According to r²SCAN, tetragonal TaMn2Ni9 (P4/mmm) has an electronic DOS at the Fermi energy of 0.50 per eV per atom.
According to r²SCAN, tetragonal CaPt2GaSn (P4/nmm) has a maximum ρλ over the transport axes of 35.0 ×10⁻¹⁶ Ω m².
At the r²SCAN level, cubic Ba2DyBiO6 (Fm-3m) shows an average Bader volume of Ba of 23.8 Å3, an average Bader volume of Dy of 12.7 Å3, an average Bader volume of Bi of 11.9 Å3 and an average Bader volume of O of 14.5 Å3.
At the HSE06 level, WC-type zirconium monosulfide shows a calculated bandgap energy of 0.0 eV. As measured, ZrS (NaCl type, Fm-3m) has a band gap of 0 eV (a metal, no gap).
At the r2SCAN+U level, orthorhombic Cr2ZrSbO8 (Cmmm) shows an interband contribution to ε2 at 0.5 eV of 3.8, an interband contribution to ε2 at 0.75 eV of 4.5, an interband contribution to ε2 at 1 eV of 1.4, an interband contribution to ε2 at 1.25 eV of 1.1, an interband contribution to ε2 at 1.5 eV of 0.89 and an interband contribution to ε2 at 2 eV of 0.36.
According to r2SCAN+rVV10, hexagonal WMo3Se2S6 (P-6m2) has a formation energy from the elements of -0.9 eV atom⁻¹.
According to r²SCAN, monoclinic CaY3Pt4 (Pm) has a K0 of 99 GPa.
According to r²SCAN, trigonal CsRbAu2Hg2 (P-3m1) has an electronic DOS at the Fermi energy of 0.26 per eV per atom.
According to HSE06, CsMnCl3 (Pm-3m) has a maximum absolute local magnetic moment on Mn (atomic-sphere integration) of 4.49 μ_B.
At the r2SCAN+rVV10 level, monoclinic TiSiTe6 (C2/m) shows a convex hull distance ΔE_hull of 28 meV atom⁻¹, a cohesive energy per atom of 3.41 eV atom⁻¹, a crystallographic density Dx of 5.96 g/cm^3 and a ΔEf with SOC of -0.308 eV atom⁻¹.
According to r²SCAN, orthorhombic Sc2HfFe (Cmcm) has an ωp of 2.25 eV, a root-mean-square Fermi velocity of 2.19 ×10⁵ m/s, a resistivity–mean free path product (ρλ) of 23.1 ×10⁻¹⁶ Ω m², a lowest plasma frequency ωp of 1.70 eV, a largest principal plasma frequency of 2.89 eV and a resistivity–mean free path product along the best axis of 14.8 ×10⁻¹⁶ Ω m².
At the r2SCAN+U level, V2O(BO3) (P21/c) shows a nearest-neighbour B–O distance of 1.35 Å and a nearest-neighbour V–O distance of 1.98 Å.